Relaxed structures from a DFT study of these cases:
- a 2-atom Mn cluster on bare MgO(100)
- a single Mn adatom on bare MgO(100)
- a 3-atom Mn cluster on bare MgO(100)
- a 4-atom Mn cluster on bare MgO(100)
- a 5-atom Mn cluster on bare MgO(100)
- a 6-atom Mn cluster on bare MgO(100)

They can include metastable forms and reference structures, such as a clean host or a free molecule. Learned potentials proposed many of the starting structures, and made any amorphous part.

A slab (Mg48Mn4O48), relaxed in r2SCAN+rVV10 with the first 32 atoms held:
100
Lattice="11.8655 0 0 0 11.8655 0 0 0 22.7" pbc="T T F"
O 1.465 1.476 2
O 4.431 1.476 2
O 7.398 1.476 2
O 10.364 1.476 2
Mg 2.948 2.96 2.04
Mg 5.915 2.96 2.04
Mg 8.881 2.96 2.04
Mg 11.847 2.96 2.04
O 1.465 4.443 2
O 4.431 4.443 2
O 7.398 4.443 2
O 10.364 4.443 2
Mg 2.948 5.926 2.04
Mg 5.915 5.926 2.04
Mg 8.881 5.926 2.04
Mg 11.847 5.926 2.04
O 1.465 7.409 2
O 4.431 7.409 2
O 7.398 7.409 2
O 10.364 7.409 2
Mg 2.948 8.892 2.04
Mg 5.915 8.892 2.04
Mg 8.881 8.892 2.04
Mg 11.847 8.892 2.04
O 1.465 10.376 2
O 4.431 10.376 2
O 7.398 10.376 2
O 10.364 10.376 2
Mg 2.948 11.859 2.04
Mg 5.915 11.859 2.04
Mg 8.881 11.859 2.04
Mg 11.847 11.859 2.04
O 5.921 -0.001 4.128
O 11.841 -0.001 4.128
Mg 1.468 1.477 4.121
Mg 4.428 1.477 4.121
Mg 7.396 1.478 4.124
Mg 10.366 1.478 4.124
O 2.948 2.962 4.114
O 5.921 2.953 4.13
O 11.841 2.953 4.13
Mg 7.395 4.45 4.123
Mg 10.367 4.45 4.123
Mg 1.47 4.45 4.116
Mg 4.426 4.451 4.115
O 2.948 5.929 4.113
O 5.91 5.929 4.111
O 8.881 5.927 4.111
O 11.852 5.929 4.111
Mg 1.466 7.409 4.116
Mg 4.43 7.409 4.116
Mg 7.396 7.408 4.116
Mg 10.366 7.408 4.116
O 2.948 8.889 4.112
O 5.91 8.891 4.112
O 8.881 8.893 4.112
O 11.852 8.891 4.112
Mg 1.471 10.367 4.114
Mg 4.425 10.367 4.114
Mg 7.393 10.367 4.12
Mg 10.369 10.367 4.12
O 2.948 11.856 4.114
O 8.881 0.014 4.163
O 8.881 2.938 4.17
O 1.473 1.476 6.222
O 4.424 1.476 6.222
Mg 0.038 3.014 6.214
Mg 2.948 2.961 6.205
Mg 5.858 3.014 6.214
O 1.479 4.455 6.225
O 4.418 4.455 6.225
O 7.378 4.47 6.196
O 10.384 4.47 6.196
Mg 2.948 5.931 6.201
Mg 5.912 5.938 6.202
Mg 8.881 5.946 6.205
Mg 11.85 5.938 6.202
O 1.466 7.41 6.231
O 4.431 7.41 6.231
O 7.397 7.411 6.228
O 10.365 7.411 6.229
Mg 2.948 8.886 6.2
Mg 5.911 8.88 6.202
Mg 8.881 8.87 6.204
Mg 11.85 8.88 6.202
O 1.478 10.362 6.225
O 4.418 10.362 6.224
O 7.381 10.353 6.205
O 10.381 10.353 6.205
Mg 0.043 11.806 6.205
Mg 5.854 11.806 6.205
Mg 2.948 11.858 6.204
O 7.336 1.47 6.347
O 10.426 1.47 6.347
Mg 8.881 3.087 6.289
Mg 8.881 11.735 6.257
Mn 7.525 1.423 8.326
Mn 10.237 1.423 8.326
Mn 8.881 3.134 9.753
Mn 8.881 0.621 10.381

A slab (Mg48Mn4O48), relaxed in r2SCAN+rVV10 with the first 32 atoms held:
100
Lattice="11.8655 0 0 0 11.8655 0 0 0 22.7" pbc="T T F"
O 1.465 1.476 2
O 4.431 1.476 2
O 7.398 1.476 2
O 10.364 1.476 2
Mg 2.948 2.96 2.04
Mg 5.915 2.96 2.04
Mg 8.881 2.96 2.04
Mg 11.847 2.96 2.04
O 1.465 4.443 2
O 4.431 4.443 2
O 7.398 4.443 2
O 10.364 4.443 2
Mg 2.948 5.926 2.04
Mg 5.915 5.926 2.04
Mg 8.881 5.926 2.04
Mg 11.847 5.926 2.04
O 1.465 7.409 2
O 4.431 7.409 2
O 7.398 7.409 2
O 10.364 7.409 2
Mg 2.948 8.892 2.04
Mg 5.915 8.892 2.04
Mg 8.881 8.892 2.04
Mg 11.847 8.892 2.04
O 1.465 10.376 2
O 4.431 10.376 2
O 7.398 10.376 2
O 10.364 10.376 2
Mg 2.948 11.859 2.04
Mg 5.915 11.859 2.04
Mg 8.881 11.859 2.04
Mg 11.847 11.859 2.04
Mg 1.454 1.487 4.121
Mg 4.442 1.487 4.12
Mg 7.404 1.481 4.119
Mg 10.358 1.481 4.119
O 2.948 2.946 4.141
O 5.912 2.957 4.122
O 8.881 2.965 4.109
O 11.85 2.957 4.122
Mg 1.46 4.449 4.119
Mg 4.436 4.449 4.119
Mg 7.402 4.447 4.115
Mg 10.359 4.447 4.115
O 2.948 5.926 4.109
O 5.92 5.926 4.108
O 8.881 5.926 4.11
O 11.842 5.926 4.109
Mg 1.46 7.403 4.119
Mg 4.436 7.403 4.119
Mg 7.402 7.405 4.115
Mg 10.359 7.404 4.115
O 2.948 8.906 4.141
O 5.912 8.895 4.122
O 8.881 8.887 4.108
O 11.85 8.895 4.122
Mg 1.454 10.365 4.121
Mg 4.442 10.365 4.121
Mg 7.404 10.371 4.119
Mg 10.358 10.371 4.119
O 5.901 11.859 4.141
O 8.881 11.859 4.109
O 11.861 11.859 4.141
O 2.948 11.859 4.156
O 7.415 1.488 6.209
O 10.347 1.488 6.209
Mg 5.957 3.002 6.218
Mg 8.881 2.964 6.204
Mg 11.805 3.002 6.218
Mg 2.948 3.058 6.245
O 1.453 4.46 6.209
O 4.443 4.46 6.209
O 7.407 4.452 6.224
O 10.355 4.452 6.224
Mg 2.948 5.926 6.206
Mg 5.919 5.926 6.204
Mg 8.881 5.926 6.203
Mg 11.843 5.926 6.204
O 1.453 7.392 6.209
O 4.443 7.392 6.209
O 7.407 7.4 6.224
O 10.355 7.4 6.224
Mg 2.948 8.794 6.245
Mg 5.957 8.85 6.218
Mg 8.881 8.887 6.204
Mg 11.805 8.85 6.218
O 7.415 10.364 6.209
O 10.347 10.364 6.209
Mg 2.948 11.859 6.189
Mg 6.014 11.859 6.245
Mg 8.881 11.859 6.206
Mg 11.748 11.859 6.245
O 1.439 1.502 6.282
O 4.458 1.503 6.282
O 1.439 10.349 6.282
O 4.457 10.349 6.282
Mn 1.65 1.291 8.379
Mn 4.247 1.291 8.379
Mn 1.649 10.56 8.379
Mn 4.246 10.561 8.379

A slab (Mg48Mn4O48, net moment 8 μB), relaxed in r2SCAN+rVV10 with the first 32 atoms held:
100
Lattice="11.8655 0 0 0 11.8655 0 0 0 22.7" pbc="T T F"
O 1.465 1.476 2
O 4.431 1.476 2
O 7.398 1.476 2
O 10.364 1.476 2
Mg 2.948 2.96 2.04
Mg 5.915 2.96 2.04
Mg 8.881 2.96 2.04
Mg 11.847 2.96 2.04
O 1.465 4.443 2
O 4.431 4.443 2
O 7.398 4.443 2
O 10.364 4.443 2
Mg 2.948 5.926 2.04
Mg 5.915 5.926 2.04
Mg 8.881 5.926 2.04
Mg 11.847 5.926 2.04
O 1.465 7.409 2
O 4.431 7.409 2
O 7.398 7.409 2
O 10.364 7.409 2
Mg 2.948 8.892 2.04
Mg 5.915 8.892 2.04
Mg 8.881 8.892 2.04
Mg 11.847 8.892 2.04
O 1.465 10.376 2
O 4.431 10.376 2
O 7.398 10.376 2
O 10.364 10.376 2
Mg 2.948 11.859 2.04
Mg 5.915 11.859 2.04
Mg 8.881 11.859 2.04
Mg 11.847 11.859 2.04
O 11.856 0.002 4.105
Mg 1.467 1.478 4.115
Mg 4.427 1.478 4.115
Mg 7.4 1.478 4.122
Mg 10.371 1.483 4.114
O 2.946 2.957 4.112
O 5.91 2.953 4.11
O 8.883 2.96 4.113
O 11.851 2.964 4.112
Mg 1.467 4.439 4.115
Mg 4.423 4.434 4.111
Mg 7.396 4.436 4.12
Mg 10.364 4.441 4.127
O 2.942 5.921 4.111
O 5.912 5.923 4.117
O 11.837 5.935 4.132
Mg 1.466 7.411 4.123
Mg 4.425 7.407 4.12
Mg 7.386 7.398 4.135
Mg 10.371 7.402 4.114
O 2.948 8.894 4.113
O 11.84 8.882 4.125
Mg 1.472 10.382 4.114
Mg 4.429 10.375 4.127
Mg 7.391 10.383 4.114
Mg 10.38 10.392 4.111
O 5.924 11.849 4.132
O 2.953 11.862 4.112
O 8.871 11.851 4.126
O 8.887 5.943 4.155
O 5.931 8.898 4.156
O 8.872 8.884 4.151
Mg 5.881 0.035 6.214
Mg 11.86 0.006 6.204
Mg 8.937 0.051 6.228
O 1.468 1.48 6.229
O 4.426 1.481 6.23
O 7.399 1.475 6.225
O 10.378 1.493 6.221
Mg 2.945 2.956 6.202
Mg 5.912 2.952 6.203
Mg 8.88 2.95 6.207
Mg 11.852 2.955 6.204
O 1.47 4.437 6.23
O 4.415 4.426 6.219
O 7.379 4.412 6.208
O 10.377 4.431 6.221
Mg 0.023 5.892 6.214
Mg 2.941 5.923 6.203
Mg 5.858 5.868 6.196
O 1.463 7.411 6.225
O 4.4 7.39 6.208
Mg 0.04 8.949 6.227
Mg 2.938 8.892 6.207
Mg 8.938 8.95 6.183
O 1.481 10.389 6.22
O 4.42 10.389 6.221
O 10.394 10.405 6.157
Mg 2.944 11.863 6.203
Mg 8.864 5.825 6.287
O 7.352 7.363 6.259
Mg 5.812 8.875 6.288
O 10.405 7.422 6.363
O 7.411 10.417 6.365
Mn 7.388 7.403 8.312
Mn 10.022 7.646 8.344
Mn 7.635 10.038 8.346
Mn 8.689 8.704 10.245

A slab (Mg48Mn4O48), relaxed in PBEsol with the first 32 atoms held:
100
Lattice="11.8655 0 0 0 11.8655 0 0 0 22.7" pbc="T T F"
O 1.465 1.476 2
O 4.431 1.476 2
O 7.398 1.476 2
O 10.364 1.476 2
Mg 2.948 2.96 2.04
Mg 5.915 2.96 2.04
Mg 8.881 2.96 2.04
Mg 11.847 2.96 2.04
O 1.465 4.443 2
O 4.431 4.443 2
O 7.398 4.443 2
O 10.364 4.443 2
Mg 2.948 5.926 2.04
Mg 5.915 5.926 2.04
Mg 8.881 5.926 2.04
Mg 11.847 5.926 2.04
O 1.465 7.409 2
O 4.431 7.409 2
O 7.398 7.409 2
O 10.364 7.409 2
Mg 2.948 8.892 2.04
Mg 5.915 8.892 2.04
Mg 8.881 8.892 2.04
Mg 11.847 8.892 2.04
O 1.465 10.376 2
O 4.431 10.376 2
O 7.398 10.376 2
O 10.364 10.376 2
Mg 2.948 11.859 2.04
Mg 5.915 11.859 2.04
Mg 8.881 11.859 2.04
Mg 11.847 11.859 2.04
Mg 1.45 1.492 4.127
Mg 4.447 1.492 4.127
Mg 7.403 1.48 4.136
Mg 10.359 1.48 4.136
O 5.913 2.958 4.137
O 8.881 2.964 4.124
O 11.849 2.958 4.137
Mg 1.461 4.448 4.136
Mg 4.435 4.448 4.136
Mg 7.402 4.447 4.13
Mg 10.36 4.447 4.13
O 2.948 5.926 4.126
O 5.919 5.926 4.124
O 8.881 5.926 4.125
O 11.843 5.926 4.124
Mg 1.461 7.404 4.136
Mg 4.435 7.404 4.136
Mg 7.402 7.405 4.13
Mg 10.36 7.405 4.13
O 5.913 8.894 4.137
O 8.881 8.888 4.124
O 11.849 8.894 4.137
Mg 1.45 10.36 4.127
Mg 4.447 10.36 4.127
Mg 7.403 10.372 4.136
Mg 10.359 10.372 4.136
O 8.881 11.859 4.126
O 2.948 2.946 4.157
O 2.948 8.906 4.157
O 2.948 11.859 4.155
O 5.901 11.859 4.157
O 11.861 11.859 4.157
O 7.416 1.489 6.245
O 10.346 1.489 6.245
Mg 8.881 2.965 6.23
O 1.452 4.461 6.245
O 4.444 4.461 6.245
Mg 2.948 5.926 6.233
Mg 5.92 5.926 6.23
Mg 8.881 5.926 6.229
Mg 11.841 5.926 6.23
O 1.452 7.391 6.245
O 4.444 7.391 6.245
Mg 8.881 8.886 6.23
O 7.416 10.363 6.245
O 10.346 10.363 6.246
Mg 2.948 11.859 6.163
Mg 8.881 11.859 6.233
O 1.434 1.508 6.305
O 4.463 1.508 6.304
Mg 5.957 3.002 6.252
Mg 11.805 3.002 6.252
Mg 2.948 3.059 6.29
O 7.407 4.452 6.257
O 10.355 4.452 6.257
O 7.407 7.4 6.257
O 10.355 7.4 6.257
Mg 2.948 8.793 6.29
Mg 5.957 8.85 6.252
Mg 11.805 8.85 6.252
O 1.434 10.344 6.305
O 4.463 10.344 6.304
Mg 6.014 11.859 6.29
Mg 11.748 11.859 6.29
Mn 1.744 1.197 8.321
Mn 4.153 1.197 8.321
Mn 1.744 10.654 8.321
Mn 4.153 10.654 8.321

A slab (Mg48Mn4O48), relaxed in rev-vdW-DF2 with the first 32 atoms held:
100
Lattice="11.8655 0 0 0 11.8655 0 0 0 22.7" pbc="T T F"
O 1.465 1.476 2
O 4.431 1.476 2
O 7.398 1.476 2
O 10.364 1.476 2
Mg 2.948 2.96 2.04
Mg 5.915 2.96 2.04
Mg 8.881 2.96 2.04
Mg 11.847 2.96 2.04
O 1.465 4.443 2
O 4.431 4.443 2
O 7.398 4.443 2
O 10.364 4.443 2
Mg 2.948 5.926 2.04
Mg 5.915 5.926 2.04
Mg 8.881 5.926 2.04
Mg 11.847 5.926 2.04
O 1.465 7.409 2
O 4.431 7.409 2
O 7.398 7.409 2
O 10.364 7.409 2
Mg 2.948 8.892 2.04
Mg 5.915 8.892 2.04
Mg 8.881 8.892 2.04
Mg 11.847 8.892 2.04
O 1.465 10.376 2
O 4.431 10.376 2
O 7.398 10.376 2
O 10.364 10.376 2
Mg 2.948 11.859 2.04
Mg 5.915 11.859 2.04
Mg 8.881 11.859 2.04
Mg 11.847 11.859 2.04
Mg 1.452 1.489 4.146
Mg 4.444 1.489 4.146
O 8.881 2.964 4.14
Mg 7.402 4.447 4.145
Mg 10.36 4.447 4.145
O 2.948 5.926 4.142
O 5.919 5.926 4.14
O 8.881 5.926 4.142
O 11.843 5.926 4.14
Mg 7.402 7.405 4.145
Mg 10.36 7.405 4.145
O 8.881 8.888 4.14
Mg 1.452 10.363 4.146
Mg 4.444 10.363 4.146
O 8.881 11.859 4.142
Mg 7.403 1.48 4.151
Mg 10.359 1.48 4.151
O 2.948 2.946 4.173
O 5.913 2.958 4.153
O 11.849 2.958 4.153
Mg 1.461 4.448 4.152
Mg 4.435 4.448 4.152
Mg 1.461 7.404 4.152
Mg 4.435 7.404 4.152
O 2.948 8.906 4.172
O 5.913 8.894 4.153
O 11.849 8.894 4.153
Mg 7.403 10.372 4.152
Mg 10.359 10.372 4.152
O 2.948 11.859 4.182
O 5.901 11.859 4.173
O 11.861 11.859 4.173
Mg 2.948 11.859 6.22
O 1.438 1.504 6.342
O 4.458 1.504 6.342
O 7.413 1.488 6.273
O 10.349 1.488 6.273
Mg 5.954 2.999 6.282
Mg 8.881 2.965 6.267
Mg 11.807 2.999 6.282
Mg 2.948 3.051 6.317
O 1.454 4.458 6.273
O 4.443 4.458 6.273
O 7.406 4.451 6.286
O 10.356 4.451 6.286
Mg 2.948 5.926 6.269
Mg 5.92 5.926 6.267
Mg 8.881 5.926 6.266
Mg 11.842 5.926 6.267
O 1.454 7.394 6.273
O 4.443 7.394 6.273
O 7.406 7.401 6.286
O 10.356 7.401 6.286
Mg 2.948 8.801 6.317
Mg 5.954 8.852 6.282
Mg 8.881 8.887 6.267
Mg 11.807 8.852 6.282
O 1.438 10.348 6.342
O 4.458 10.348 6.342
O 7.413 10.364 6.273
O 10.349 10.364 6.273
Mg 6.006 11.859 6.317
Mg 8.881 11.859 6.269
Mg 11.756 11.859 6.317
Mn 1.715 1.226 8.421
Mn 4.181 1.226 8.421
Mn 1.715 10.626 8.421
Mn 4.181 10.626 8.421

A slab (Mg48Mn4O48, net moment 8 μB), relaxed in PBEsol with the first 32 atoms held:
100
Lattice="11.8655 0 0 0 11.8655 0 0 0 22.7" pbc="T T F"
O 1.465 1.476 2
O 4.431 1.476 2
O 7.398 1.476 2
O 10.364 1.476 2
Mg 2.948 2.96 2.04
Mg 5.915 2.96 2.04
Mg 8.881 2.96 2.04
Mg 11.847 2.96 2.04
O 1.465 4.443 2
O 4.431 4.443 2
O 7.398 4.443 2
O 10.364 4.443 2
Mg 2.948 5.926 2.04
Mg 5.915 5.926 2.04
Mg 8.881 5.926 2.04
Mg 11.847 5.926 2.04
O 1.465 7.409 2
O 4.431 7.409 2
O 7.398 7.409 2
O 10.364 7.409 2
Mg 2.948 8.892 2.04
Mg 5.915 8.892 2.04
Mg 8.881 8.892 2.04
Mg 11.847 8.892 2.04
O 1.465 10.376 2
O 4.431 10.376 2
O 7.398 10.376 2
O 10.364 10.376 2
Mg 2.948 11.859 2.04
Mg 5.915 11.859 2.04
Mg 8.881 11.859 2.04
Mg 11.847 11.859 2.04
O 11.861 0.007 4.112
Mg 1.47 1.481 4.127
Mg 4.431 1.475 4.133
Mg 7.399 1.475 4.14
Mg 10.37 1.484 4.129
O 2.946 2.957 4.126
O 5.91 2.95 4.125
O 8.884 2.959 4.127
O 11.85 2.966 4.126
Mg 1.464 4.442 4.134
Mg 4.422 4.434 4.125
Mg 7.396 4.437 4.14
Mg 10.364 4.443 4.145
O 2.939 5.922 4.125
O 5.909 5.92 4.131
Mg 1.464 7.41 4.14
Mg 4.425 7.407 4.139
Mg 7.381 7.393 4.14
Mg 10.371 7.401 4.12
O 2.947 8.895 4.127
O 11.838 8.882 4.139
Mg 1.473 10.382 4.129
Mg 4.432 10.376 4.144
Mg 7.389 10.382 4.121
Mg 10.386 10.398 4.117
O 8.871 11.85 4.139
O 2.954 11.862 4.127
O 8.888 5.944 4.172
O 11.834 5.938 4.152
O 5.933 8.9 4.172
O 8.873 8.884 4.156
O 5.926 11.845 4.152
Mg 0 0.012 6.217
Mg 2.948 -0.001 6.228
Mg 5.912 2.947 6.228
Mg 8.88 2.947 6.231
Mg 2.945 2.956 6.227
Mg 11.853 2.959 6.229
O 4.409 4.42 6.249
O 7.381 4.402 6.236
Mg 2.935 5.923 6.228
Mg 5.845 5.856 6.237
O 4.39 7.392 6.236
Mg 2.935 8.891 6.231
Mg 8.952 8.963 6.173
O 10.409 10.421 6.167
Mg 5.891 0.025 6.265
Mg 8.938 0.045 6.261
O 1.47 1.481 6.258
O 4.428 1.478 6.265
O 7.402 1.47 6.257
O 10.38 1.495 6.254
O 1.467 4.44 6.266
O 10.378 4.431 6.256
Mg 8.874 5.819 6.333
Mg 0.014 5.903 6.265
O 1.459 7.414 6.257
O 7.339 7.351 6.254
Mg 0.034 8.949 6.261
Mg 5.808 8.885 6.333
O 1.483 10.391 6.254
O 4.42 10.389 6.256
O 10.396 7.433 6.428
O 7.422 10.407 6.428
Mn 7.375 7.387 8.19
Mn 9.857 7.787 8.344
Mn 7.776 9.869 8.344
Mn 8.37 8.383 10.133

A slab (Mg48Mn4O48, net moment 8 μB), relaxed in rev-vdW-DF2 with the first 32 atoms held:
100
Lattice="11.8655 0 0 0 11.8655 0 0 0 22.7" pbc="T T F"
O 1.465 1.476 2
O 4.431 1.476 2
O 7.398 1.476 2
O 10.364 1.476 2
Mg 2.948 2.96 2.04
Mg 5.915 2.96 2.04
Mg 8.881 2.96 2.04
Mg 11.847 2.96 2.04
O 1.465 4.443 2
O 4.431 4.443 2
O 7.398 4.443 2
O 10.364 4.443 2
Mg 2.948 5.926 2.04
Mg 5.915 5.926 2.04
Mg 8.881 5.926 2.04
Mg 11.847 5.926 2.04
O 1.465 7.409 2
O 4.431 7.409 2
O 7.398 7.409 2
O 10.364 7.409 2
Mg 2.948 8.892 2.04
Mg 5.915 8.892 2.04
Mg 8.881 8.892 2.04
Mg 11.847 8.892 2.04
O 1.465 10.376 2
O 4.431 10.376 2
O 7.398 10.376 2
O 10.364 10.376 2
Mg 2.948 11.859 2.04
Mg 5.915 11.859 2.04
Mg 8.881 11.859 2.04
Mg 11.847 11.859 2.04
O 11.859 0.005 4.13
Mg 1.469 1.48 4.143
Mg 4.43 1.476 4.149
Mg 10.37 1.483 4.145
O 2.946 2.958 4.143
O 5.911 2.952 4.142
O 8.883 2.959 4.144
O 11.85 2.965 4.143
Mg 1.464 4.442 4.15
Mg 4.423 4.434 4.142
O 2.94 5.922 4.142
O 5.91 5.922 4.148
Mg 10.371 7.401 4.133
O 2.947 8.895 4.144
Mg 1.472 10.381 4.145
Mg 7.39 10.383 4.133
Mg 10.384 10.395 4.138
O 2.954 11.862 4.144
Mg 7.399 1.476 4.156
Mg 7.396 4.437 4.156
Mg 10.365 4.442 4.161
O 8.888 5.944 4.186
O 11.835 5.937 4.168
Mg 1.464 7.41 4.156
Mg 4.425 7.407 4.156
Mg 7.383 7.394 4.157
O 5.932 8.899 4.186
O 8.872 8.883 4.175
O 11.838 8.882 4.155
Mg 4.431 10.376 4.16
O 5.925 11.847 4.168
O 8.871 11.85 4.155
Mg 8.94 8.952 6.209
O 10.401 10.412 6.201
Mg 5.891 0.025 6.297
Mg 8.933 0.042 6.294
Mg 11.862 0.008 6.256
O 1.469 1.48 6.288
O 4.428 1.479 6.295
O 7.401 1.47 6.286
O 10.379 1.493 6.282
Mg 5.912 2.949 6.266
Mg 8.88 2.948 6.268
Mg 2.945 2.957 6.265
Mg 11.853 2.958 6.266
O 1.468 4.439 6.295
O 4.412 4.423 6.279
O 7.383 4.409 6.266
O 10.377 4.433 6.285
Mg 0.014 5.902 6.297
Mg 2.937 5.923 6.266
Mg 5.851 5.862 6.27
O 1.459 7.413 6.286
O 4.397 7.394 6.266
O 7.347 7.358 6.299
Mg 0.03 8.944 6.294
Mg 2.937 8.891 6.268
O 1.481 10.39 6.282
O 4.421 10.388 6.284
Mg 2.947 11.864 6.266
Mg 8.876 5.827 6.356
O 10.391 7.428 6.448
Mg 5.815 8.888 6.355
O 7.417 10.402 6.446
Mn 7.379 7.393 8.28
Mn 9.896 7.789 8.408
Mn 7.776 9.909 8.407
Mn 8.437 8.451 10.243

A slab (Mg48Mn5O48, net moment 5 μB), relaxed in r2SCAN+rVV10 with the first 32 atoms held:
101
Lattice="11.8655 0 0 0 11.8655 0 0 0 22.7" pbc="T T F"
O 1.465 1.476 2
O 4.431 1.476 2
O 7.398 1.476 2
O 10.364 1.476 2
Mg 2.948 2.96 2.04
Mg 5.915 2.96 2.04
Mg 8.881 2.96 2.04
Mg 11.847 2.96 2.04
O 1.465 4.443 2
O 4.431 4.443 2
O 7.398 4.443 2
O 10.364 4.443 2
Mg 2.948 5.926 2.04
Mg 5.915 5.926 2.04
Mg 8.881 5.926 2.04
Mg 11.847 5.926 2.04
O 1.465 7.409 2
O 4.431 7.409 2
O 7.398 7.409 2
O 10.364 7.409 2
Mg 2.948 8.892 2.04
Mg 5.915 8.892 2.04
Mg 8.881 8.892 2.04
Mg 11.847 8.892 2.04
O 1.465 10.376 2
O 4.431 10.376 2
O 7.398 10.376 2
O 10.364 10.376 2
Mg 2.948 11.859 2.04
Mg 5.915 11.859 2.04
Mg 8.881 11.859 2.04
Mg 11.847 11.859 2.04
Mg 1.45 1.472 4.115
Mg 4.448 1.474 4.112
Mg 7.401 1.476 4.118
Mg 10.353 1.478 4.113
O 2.95 2.961 4.141
O 5.902 2.961 4.14
O 8.877 2.963 4.104
O 11.853 2.963 4.128
Mg 7.4 4.443 4.118
Mg 10.356 4.447 4.115
Mg 1.455 4.454 4.119
Mg 4.44 4.45 4.124
O 2.948 5.914 4.144
O 5.911 5.921 4.119
O 8.88 5.932 4.105
O 11.848 5.928 4.119
Mg 1.463 7.41 4.124
Mg 4.436 7.405 4.117
Mg 7.404 7.41 4.111
Mg 10.358 7.412 4.113
O 2.94 8.901 4.122
O 5.921 8.887 4.103
O 8.884 8.891 4.107
O 11.855 8.904 4.127
Mg 1.46 10.373 4.114
Mg 4.443 10.365 4.111
Mg 7.405 10.37 4.108
Mg 10.36 10.374 4.118
O 2.942 11.859 4.141
O 5.912 11.859 4.115
O 8.881 11.853 4.104
O 11.858 11.85 4.138
Mg 11.758 0.008 6.242
O 1.442 1.474 6.203
O 7.41 1.461 6.202
O 10.328 1.481 6.187
Mg 2.939 2.961 6.179
Mg 8.873 2.963 6.203
Mg 11.751 2.968 6.24
O 7.412 4.456 6.204
O 10.345 4.459 6.204
Mg 8.879 5.928 6.199
Mg 5.954 5.957 6.204
Mg 11.808 5.962 6.209
O 1.455 7.43 6.204
O 4.453 7.415 6.205
O 7.406 7.415 6.217
O 10.351 7.415 6.218
Mg 2.989 8.857 6.204
Mg 5.93 8.889 6.195
Mg 8.879 8.892 6.198
Mg 11.817 8.868 6.223
O 4.454 10.35 6.186
O 7.41 10.364 6.214
O 10.356 10.368 6.21
Mg 3.008 11.815 6.213
Mg 5.964 11.816 6.202
Mg 8.873 11.857 6.2
O 4.46 1.449 6.251
Mg 5.997 2.954 6.274
O 1.43 4.462 6.269
O 4.448 4.455 6.283
Mg 2.942 6 6.283
O 1.477 10.36 6.374
Mn 1.633 1.588 8.287
Mn 4.228 1.545 8.417
Mn 4.201 4.187 8.408
Mn 1.566 4.255 8.431
Mn 1.569 10.82 8.48

A slab (Mg48Mn5O48, net moment 5 μB), relaxed in r2SCAN+rVV10 with the first 32 atoms held:
101
Lattice="11.8655 0 0 0 11.8655 0 0 0 22.7" pbc="T T F"
O 1.465 1.476 2
O 4.431 1.476 2
O 7.398 1.476 2
O 10.364 1.476 2
Mg 2.948 2.96 2.04
Mg 5.915 2.96 2.04
Mg 8.881 2.96 2.04
Mg 11.847 2.96 2.04
O 1.465 4.443 2
O 4.431 4.443 2
O 7.398 4.443 2
O 10.364 4.443 2
Mg 2.948 5.926 2.04
Mg 5.915 5.926 2.04
Mg 8.881 5.926 2.04
Mg 11.847 5.926 2.04
O 1.465 7.409 2
O 4.431 7.409 2
O 7.398 7.409 2
O 10.364 7.409 2
Mg 2.948 8.892 2.04
Mg 5.915 8.892 2.04
Mg 8.881 8.892 2.04
Mg 11.847 8.892 2.04
O 1.465 10.376 2
O 4.431 10.376 2
O 7.398 10.376 2
O 10.364 10.376 2
Mg 2.948 11.859 2.04
Mg 5.915 11.859 2.04
Mg 8.881 11.859 2.04
Mg 11.847 11.859 2.04
Mg 1.452 1.49 4.12
Mg 4.442 1.487 4.118
Mg 7.402 1.482 4.123
Mg 10.36 1.482 4.122
O 2.949 2.942 4.146
O 5.91 2.953 4.129
O 8.88 2.963 4.113
O 11.848 2.957 4.122
Mg 4.435 4.45 4.118
Mg 7.401 4.447 4.118
Mg 10.359 4.449 4.116
Mg 1.459 4.453 4.114
O 2.948 5.928 4.105
O 5.921 5.925 4.108
O 8.881 5.925 4.111
O 11.839 5.93 4.105
Mg 1.462 7.405 4.119
Mg 4.434 7.403 4.118
Mg 7.404 7.402 4.113
Mg 10.36 7.405 4.114
O 2.948 8.906 4.14
O 5.915 8.893 4.119
O 8.882 8.888 4.109
O 11.849 8.897 4.122
Mg 1.453 10.361 4.118
Mg 4.444 10.359 4.117
Mg 7.406 10.37 4.118
Mg 10.359 10.372 4.119
O 5.901 11.859 4.143
O 8.882 11.86 4.114
O 11.861 11.86 4.143
O 2.949 11.86 4.152
O 7.411 1.487 6.22
O 10.352 1.49 6.22
Mg 5.951 3.007 6.235
Mg 8.88 2.966 6.207
Mg 11.809 3.014 6.224
O 1.446 4.473 6.183
O 4.441 4.463 6.196
O 7.406 4.452 6.227
O 10.354 4.454 6.225
Mg 2.946 5.929 6.206
Mg 5.918 5.926 6.206
Mg 8.881 5.927 6.204
Mg 11.843 5.931 6.2
O 1.451 7.397 6.208
O 4.445 7.391 6.206
O 7.408 7.4 6.222
O 10.356 7.403 6.223
Mg 5.959 8.844 6.208
Mg 8.883 8.886 6.203
Mg 11.809 8.852 6.215
O 7.418 10.36 6.209
O 10.351 10.364 6.212
Mg 2.944 11.833 6.166
Mg 6.016 11.849 6.249
Mg 8.883 11.858 6.209
O 1.437 1.502 6.29
O 4.455 1.486 6.3
Mg 2.936 3.074 6.255
Mg 2.948 8.792 6.262
O 4.463 10.342 6.268
O 1.444 10.355 6.281
Mg 11.755 11.855 6.25
Mn 4.182 1.247 8.296
Mn 1.72 1.304 8.331
Mn 4.274 10.531 8.362
Mn 1.666 10.552 8.423
Mn 3.184 3.342 9.484
